First-principles data

ligand-exchange intermediate for Nb(CH$_{3}$O)$_{5}$(g) + SiH$_{2}$Cl$_{2}$(g) → Nb(CH$_{3}$O)$_{4}$Cl(g) + SiH$_{2}$ClOCH$_{3}$(g), singlet, both breaking and forming bonds present
functional: ωB97X-D3(BJ)
silicon–oxygen distance for the bond that the reaction forms: 1.88 Å
MBO(Si–O) for the bond formed during the reaction: 0.57

first transition state in the aqueous cleavage of the Si-O bond of Si(CH3)(OH)2-OSiH3 (a cluster model of a low-k organosilicate) by NH2OH (by its O), 3 further explicit waters, etchant at 1 mol/L, associative path; at this point: Si-O forms
functional: B3LYP-D4/C-PCM
d(Si–O) for the bond to the leaving group: 1.697 Å
modulus of the imaginary frequency ω$_{i}$: 77 1/cm
forming Si–O bond distance: 2.244 Å
angle between the incoming and leaving groups at the reaction center: 175 deg